{"compound": "Ti2CrPt9", "space_group": "P4/mmm, No. 123", "method": "MACE-MPA-0 (machine-learned potential)", "remark": "without LO-TO splitting", "ω_max(Γ) [cm-1]": 242}
{"compound": "C5H8F4N2O", "space_group": "C2/c, No. 15", "system": "at 1 GPa", "method": "PET-OMat-S+D3(BJ) (machine-learned potential)", "remark": "without LO-TO splitting", "ω_max(Γ) [cm-1]": 3068}
{"compound": "HgZnTe2", "space_group": "P63mc, No. 186", "method": "PET-OMat-S (machine-learned potential)", "remark": "without LO-TO splitting", "ω_max(Γ) [cm-1]": 176}
{"compound": "K2PuCl6", "space_group": "C2/m", "method": "PBEsol", "remark": "without LO-TO splitting", "ω_max(Γ) [cm-1]": 291}
{"compound": "Nb4Mo3Ni2", "space_group": "P-3m1", "method": "PET-OMat-S (machine-learned potential)", "remark": "without LO-TO splitting", "ω_max(Γ) [cm-1]": 228}
{"compound": "CsBiS2", "space_group": "R3m, No. 160", "method": "r²SCAN", "remark": "without LO-TO splitting", "ω_max(Γ) [cm-1]": 252}
{"compound": "In2Ga2BSb5", "space_group": "R3m", "method": "PET-OMAD-S (machine-learned potential)", "remark": "without LO-TO splitting", "ω_max(Γ) [cm-1]": 520}
{"compound": "TaPt", "space_group": "Pm-3m", "method": "PET-OMat-S (machine-learned potential)", "remark": "without LO-TO splitting", "ω_max(Γ) [cm-1]": 50}